First-principles data

4H-SiC, vanadium dopant on a Si site paired with a C self-interstitial, 4H polytype, charge +1, spin 1, on the quasi-cubic site of Si, about C3v symmetry, nucleus: Si with 4 C at 1.85 to 1.96 Å and 1 V at 2.58 Å, 2.58 Å from the atom with the most spin, mean of 3 alike | DD-PBE0 on HSE06 geometries (remark: the ground state is unsure; the isotropic part lacks core polarization) | isotropic HFCC of ²⁹Si: -10.5 MHz | anisotropic HF interaction constant b for ²⁹Si (defined by A∥ = a + 2b): -1.56 MHz